Computed values

When SrGa₂Sn₄ (Amm2) is calculated with hybrid DFT (HSE06), the mass per unit volume is 5.55 g/cc and the signed distance to the hull of all other phases (positive above) is 47 meV/atom.
When RbGa₇ (R3̄m) is calculated with DFT (r2SCAN), the mass per unit volume is 5.30 g/cc, the signed distance to the hull of all other phases (positive above) is -37 meV/atom, the E_coh is 2.73 eV/atom and the D(EF) is 0.20 per eV per atom.
As measured, KVO3 (Pbcm) has a density of 2.848 g/cm³ (orthorhombic, calculated from measured cell, X-ray density). We ran r2SCAN+rVV10 on KVO₃ (Pbcm) and found that its mass per unit volume is 3.02 g/cc, its signed distance to the hull of all other phases (positive above) is -21 meV/atom and its E_coh is 5.45 eV/atom.
When PrBi₂AuO₄ (P4/mmm) is calculated with DFT (r2SCAN), the mass per unit volume is 9.60 g/cc and the signed distance to the hull of all other phases (positive above) is 82 meV/atom.